Computed values

We ran rev-vdW-DF2 on ring-opening reaction of cyclo[C(CH)CHCHCHCH]* to adsorbed CHCHCHCHCCH over Ir(100) (remark: this method missed its lab check) and found that its activation energy from the adsorbed reactant is 0.80 eV.
We ran RPBE//rev-vdW-DF2 on (CH3)2NNH2* → CH3N(CH2)NH2* + H* on Rh(111) precovered with 3.0 PF3/nm² (supercell area of 1.01 nm²) (remark: the barrier may be too high, as the path starts above the reactants' lowest state; the layer rearranges into a higher form than its reference, and a lower one may exist) and found that its activation energy from the adsorbed reactant is 1.41 eV and its transition-state destabilisation relative to the clean surface, both energies referenced to the gas (positive = less stable) is 0.50 eV.
We ran rev-vdW-DF2 on the bond-breaking step CH<sub>3</sub>OH* → CH<sub>3</sub>O* + hydrogen adatom on molybdenum (110) with a preadsorbed N(CH<sub>3</sub>)<sub>2</sub> density of 4.5 nm⁻² (supercell area of 1.12 nm²) (remark: this method missed its lab check on clean surfaces' barriers; the layer rearranges into a higher form than its reference, and a lower one may exist) and found that its activation energy from the adsorbed reactant is 0.25 eV and its reverse activation barrier from the separately adsorbed products is 1.91 eV.
When the reaction Ru(Me-amd)2(CO)2* → Ru(CH3NC(CH3)NCH2)(Me-amd)(CO)2* + H* on Ru(0001) precovered with 1.3 Me-amd per nm² (1.59 nm² cell, Me-amd: N,N'-dimethylacetamidinate) is calculated with optB88-vdW//rev-vdW-DF2 (remark: the same calculation in rev-vdW-DF2 missed its lab check on clean surfaces' barriers; the search may have missed a lower arrangement of the layer), the activation energy from the adsorbed reactant is 0.51 eV and the E<sub>TS</sub> − E(gas-phase reactant) is -3.88 eV.
When the reaction Al(C2H5)2(hfac)* → Al(C2H5)(hfac)* + C2H5* on Al/Cu-terminated θ-CuAl2(101) (hfac: hexafluoroacetylacetonate) is calculated with RPBE//rev-vdW-DF2 (remark: an earlier saddle may be higher; further bonds break past the saddle; the reactant is unbound in this method, so this means little), the activation energy from the adsorbed reactant is 0.23 eV.
We ran RPBE//rev-vdW-DF2 on the Ni(CH<sub>2</sub>CHCH<sub>2</sub>)<sub>2</sub>* → Ni(CH<sub>2</sub>CHCH<sub>2</sub>)* + CH<sub>2</sub>CHCH<sub>2</sub>* step on a mixed Al/Ni-terminated NiAl(110) slab carrying 2.1 co-adsorbed CH<sub>3</sub>CH(CH<sub>2</sub>)CH<sub>3</sub> per nm² (supercell area of 0.94 nm²) (remark: the reactant is unbound in this method, so this means little; the top lies below the separated reactants or products) and found that its activation energy from the adsorbed reactant is -0.02 eV.